Simulation summary

Calculations on Cd<sub>4</sub>HgSe<sub>5</sub> (11-20) [R3m] (6.5 Å film) with MGGAC yield an ionization potential of 6.1 eV.
Calculations on a Ru atom occupying an Ir lattice site in BaIrNiSi<sub>2</sub> [I-4m2] (1 in 5) with DFT-HSE06 (remark: doubtful: it includes the strain energy of another functional's geometry) yield a ΔE<sub>sub</sub> of 0.1 eV.
Calculations on Nb<sub>3</sub>V<sub>3</sub>C<sub>4</sub> [Amm2] with LAK yield an average DOS within approximately ±0.4 eV of the Fermi level of 0.490 states/eV per atom and a ΔH<sub>mix</sub> relative to Nb<sub>3</sub>C<sub>2</sub> (P4/mbm) and V<sub>3</sub>C<sub>2</sub> (P4/mbm) of 154.8 meV/atom.
Calculations on Nb<sub>6</sub>WPt (100) [I4/mmm] (11.4 Å film) with r2SCAN+SOC (remark: doubtful: it includes the strain energy of another functional's geometry) yield a surface energy γ of 2.4 J/m2.
Calculations on a neutral As-site vacancy (site 3 of 6) in GaAl<sub>6</sub>As<sub>6</sub>Sb [Cm] (42-atom cell, from the pure elements) with PET-OMat-S+D3(BJ) (machine-learned potential) yield an E<sub>f</sub> of 3.8 eV.
With MACE-MPA-0 (machine-learned potential), we obtain for In<sub>2</sub>Al<sub>2</sub>PSbAs<sub>2</sub> [Cmm2] a G<sub>H</sub> of 26.80 GPa, a Hill Young's modulus E<sub>H</sub> of 70.19 GPa, a largest normal-mode wavenumber at the simulation cell's Brillouin-zone center of 364.6 cm⁻¹, a ΔH<sub>mix</sub> relative to In<sub>2</sub>Al<sub>2</sub>PAs<sub>3</sub> (Cmm2) and In<sub>2</sub>Al<sub>2</sub>PSb<sub>3</sub> (Cmm2) of 15.06 meV/atom, a ν<sub>VRH</sub> of 0.309 and a Vickers hardness (empirical model) of 4.047 GPa.
With DFT-r2SCAN, we obtain for an As atom occupying a Si lattice site (site 2 of 2) in Pd<sub>2</sub>Si (palladium silicide) [P31m] (1 in 9) an average DOS within approximately ±0.4 eV of the Fermi level of 0.192 states/eV per atom.
With DFT-r2SCAN, we obtain for Ge substituting for Au in L10 AuCu [P4/mmm] (12.5% Ge) an average DOS within approximately ±0.4 eV of the Fermi level of 0.300 states/eV per atom.
With DFT-HSE06, we obtain for a slab model of the (10-11) surface of Ba<sub>4</sub>Au<sub>3</sub> (about 9 Å thick, with Ca for the outermost Ba) a calculated bandgap of 0.0 eV.
Calculations on hexagonal tungsten carbide [P-6m2] with vdW-DF-cx yield an average DOS within approximately ±0.4 eV of the Fermi level of 0.166 states/eV per atom.
With DFT-HSE06, we obtain for Ca4PbTe5 [I4/mmm] a calculated E<sub>g</sub>^dir of 1.731 eV.
With DFT-r2SCAN, we obtain for the (001) surface of TiO<sub>2</sub> (titanium dioxide) [Pnma] (18.1 Å film) a mean nearest-neighbour (NN) spacing of 1.837 Å, a slab thickness between the outermost nuclei of 16.86 Å and a smallest interatomic separation of 1.777 Å.
Calculations on Ca<sub>3</sub>W<sub>2</sub>N<sub>6</sub> (101) [I4/mmm] (7.6 Å film) with HISS+SOC yield a calculated bandgap of 2.0 eV.
With LAK, we obtain for Ni<sub>8</sub>Zn<sub>3</sub>Hg<sub>3</sub>Ge<sub>2</sub> [Amm2] an E<sub>form</sub> of 0.2 eV atom⁻¹.
Calculations on a freestanding sheet of CdCl<sub>2</sub> (cadmium chloride) [R-3m] (2 layers) with rev-vdW-DF2 yield a CBM effective mass of 0.40 mₑ.
Calculations on TlCdCrCl<sub>6</sub> (11-20) [P312] (9.7 Å film) with optB88-vdW (remark: doubtful: it includes the strain energy of another functional's geometry) yield a surface energy γ of 0.4 J/m2.
With r2SCAN+SOC, we obtain for the (11-20) surface of RuIr [P-6m2] (4.1 Å film) a work function φ of 4.8 eV.
With DFT-PBEsol, we obtain for Sn<sub>5</sub>PbSiO<sub>8</sub> [P-4m2] (middle pair) (remark: doubtful: the cells may differ in a second way, such as a distortion that only some of them made, so their differences needn't come from the stated change) an energy change ΔE on forming the pair from isolated defects of 0.042 eV.
Calculations on V<sub>4</sub>Mo<sub>5</sub> [C2/m] with SevenNet-l3i5 (machine-learned potential) yield an incompressibility of 239 GPa.
With DFT-HSE06, we obtain for beta-CaB<sub>2</sub>H<sub>8</sub> [P4<sub>2</sub>/m] a calculated largest E<sub>g</sub> near the Fermi energy of 6.599 eV and a calculated HOMO-LUMO energy gap ΔE<sub>HL</sub> of 6.599 eV.
With DFT-r2SCAN, we obtain for Ba<sub>6</sub>ZnIn<sub>3</sub>Ge<sub>4</sub> [C2] a density of 5.335 g/cc, a mean nearest-neighbour (NN) spacing of 3.042 Å, a cell parameter a of 6.822 Å, a lattice parameter b of 20.56 Å, a lattice parameter c of 6.821 Å and a conventional-cell β of 97.26 degrees.
Calculations on the (110) surface of MgHfCuZn [F-43m] (9.0 Å film) with DFT-r2SCAN yield a work function φ of 4.2 eV.
With DFT-HSE06, we obtain for Cs<sub>2</sub>RbScF<sub>6</sub> (110) [Fm-3m] (9.9 Å film) a calculated E<sub>g</sub>^dir of 7.121 eV.
Calculations on the (110) surface of Y2NiN2 [I4/mmm] (9.7 Å film) with EV93 yield an average DOS within approximately ±0.2 eV of the Fermi level of 0.200 states/eV per atom.